compound; space group; system; theory; result
δ′-LiAl3; Pm-3m; (111) surface, 20.9 Å film; GGA-PBE; surface energy 0.8 J m⁻²
CoNiGeSi3; R3m, no. 160; -; r2SCAN+SOC; DOS within ~0.2 eV of EF 0.206 states/eV per atom